Simulation summary

4H-SiC, C self-interstitial complexed with a substitutional vanadium impurity at the Si site, 4H host, defect with charge +2 and Cs point-group symmetry by DFT (r2SCAN) (remark: further local modes may be missing) → mean separation of the defect's carbon atom from 2 neighbouring carbon atoms 1.453 Å, net spin magnetic moment 1 Bohr magnetons